With PBEsol, we obtain for the point defect Ge<sub>Si</sub> in TiNb<sub>2</sub>Si<sub>2</sub> (P4/mbm) (on 1 of 12 sublattice sites) a density of states within about 0.4 eV of the Fermi level of 0.384 states/eV per atom.
With r²SCAN+rVV10, we obtain for Mn substituting for Ti in TiO2-II (Pbcn) (1 in 8) a net spin moment of the cell of 3 μB and a largest spin moment on one atom of 2.602 μB.